Calculated properties

* Th solute atom at the [1-10]-axis Σ11 symmetric tilt CSL boundary on the (113) plane of fcc Ir, Ir-site substitution at the loosest site, GB area per solute 0.86 nm²: DFT (r2SCAN) (remark: this method missed its lab check) segregation energy ΔE_seg from a bulk Ir substitutional site (negative if bound) -1.18 eV